Computed values

gas-phase dissociation GaMe(NMe2)2 → GaMe(NMe2) + NMe2 by r2SCAN-D4//ωB97X-D3(BJ) (remark: not checked against measurements) => bond strength (BDE, 0 K) 2.91 eV
the gas-phase dissociation AlCl(AsH3) → AlCl + AsH3 by CCSD(T)//ωB97X-D3(BJ) (remark: not checked against measurements) => bond strength (BDE, 0 K) 0.04 eV